{"compound": "Sc2Rh5Sn intermetallic", "space_group": "Pbam, No. 55", "method": "DFT-r2SCAN", "density [g/cm³]": 9.63, "energy above competing phases [meV/atom]": -21, "cohesive energy [eV/atom]": 5.61, "states at Fermi level [per eV per atom]": 0.71}